First-principles data

We ran r²SCAN on In3Ca4Ge4 (space group C2/m, no. 12) and found that its imaginary part of the interband dielectric function at 0.5 eV is 25, its imaginary part of the interband dielectric function at 0.75 eV is 27, its imaginary part of the interband dielectric function at 1 eV is 28, its imaginary part of the interband dielectric function at 1.25 eV is 26, its imaginary part of the interband dielectric function at 1.5 eV is 24 and its imaginary part of the interband dielectric function at 2 eV is 23.
When Rb2K3NpS6 (space group C2/m) is calculated with r²SCAN+rVV10, the DOS-weighted average of E − E_VBM over occupied Np 5f states is -1.17 eV, the number of electrons in occupied 3p states per S atom is 4.7 and the DOS-weighted average of E − E_VBM over occupied S 3p states is -1.36 eV.
We ran HSE on K2NbO2F3 (space group Pnma) and found that its calculated smallest direct band-gap energy Eg,dir is 4.75 eV and its calculated electronic band gap Eg with SOC included is 4.75 eV.
We ran r²SCAN on the 99Ru Mössbauer spectrum of Hf4TaRu5 (space group P4/mmm) and found that its site-averaged isomer shift δIS (rel. to Ru metal) is -0.09 mm/s.
We ran r²SCAN+rVV10 shifted to the HSE06 gap on Rb2CdThS4 (space group P2/m) and found that its long-wavelength limit of the optical refractive index n∞ is 2.22, its optical dielectric constant is 4.92, its refractive index n (λ = 589 nm) is 2.33, its long-wavelength birefringence is 0.116, its 589 nm birefringence is 0.149 and its Abbe value is 14.
When Hf2PtP (space group P21/m) is calculated with r²SCAN, the bare intraband plasma frequency ħω_p is 3.17 eV, the smallest eigenvalue of the unscreened plasma frequency tensor is 2.10 eV, the lowest volume plasmon energy Ep is 18.58 eV, the solar absorptance αs (opaque) is 49 %, the T_vis of a 10 nm film is 31 % and the width of the photon-energy range with hyperbolic dispersion is 0.00 eV.
When Pt2Zr (space group I4/mmm, no. 139) is calculated with r²SCAN, the mean Zr Bader volume is 12.0 Å3 and the mean Pt Bader volume is 20.2 Å3.
When FeLiSiO4 (space group Pc, no. 7) is calculated with HSE, the calculated smallest direct band-gap energy Eg,dir is 4.50 eV.
When AuCuBa2O4 (space group P4/mmm, no. 123) is calculated with r²SCAN, the net spin magnetic moment including spin–orbit interaction is 0.51 μB per formula unit.
When HfTiPdCu (space group P4mm) is calculated with r²SCAN, the bare intraband plasma frequency ħω_p is 4.13 eV, the smallest eigenvalue of the unscreened plasma frequency tensor is 3.92 eV, the lowest volume plasmon energy Ep is 12.26 eV, the solar absorptance αs (opaque) is 42 %, the T_vis of a 10 nm film is 17 % and the width of the photon-energy range with hyperbolic dispersion is 0.00 eV.
We ran r²SCAN+rVV10 on Y2NiTe (space group R3m) and found that its imaginary part of the interband dielectric function at 3 eV is 10 and its imaginary part of the interband dielectric function at 5 eV is 7.4.
We ran r²SCAN on Pd6AuAl2 (space group Fmmm) and found that its Bader partial charge averaged over Pd sites is -0.56 e, its Bader partial charge averaged over Au sites is -0.49 e and its Bader partial charge averaged over Al sites is 1.94 e.